| formula | system | functional | result |
|---|---|---|---|
| gaseous Zr(OMe)3 | name: trimethoxozirconium | ωB97M-V//ωB97X-D3(BJ) | Zr 4d character of the orbital vacated on vertical ionization 61 %; Zr 5s character of the orbital vacated on vertical ionization 35 %; RMS radius of the orbital vacated by vertical ionization 1.7 Å |
| gaseous Zr(MeCp)Me(OMe) | name: methoxo(methyl)(methylcyclopentadienyl)zirconium | ωB97M-V//ωB97X-D3(BJ) | Zr 4d character of the orbital vacated on vertical ionization 71 %; Zr 5s character of the orbital vacated on vertical ionization 19 %; C 2p character of the orbital vacated on vertical ionization 6 %; RMS radius of the orbital vacated by vertical ionization 1.7 Å |
| gaseous ZrCpH2 | name: (cyclopentadienyl)dihydridozirconium | ωB97M-V//ωB97X-D3(BJ) | Zr 4d character of the orbital vacated on vertical ionization 75 %; Zr 5s character of the orbital vacated on vertical ionization 15 %; C 2p character of the orbital vacated on vertical ionization 5 %; RMS radius of the orbital vacated by vertical ionization 1.6 Å |
| gaseous ZrCpH | name: (cyclopentadienyl)hydridozirconium | ωB97M-V//ωB97X-D3(BJ) | Zr 4d character of the orbital vacated on vertical ionization 51 %; Zr 5s character of the orbital vacated on vertical ionization 43 %; RMS radius of the orbital vacated by vertical ionization 1.8 Å |